compound	space group	functional	energy separation between the two highest valence bands [eV]
K7Ag3O8	P1	r2SCAN	0.03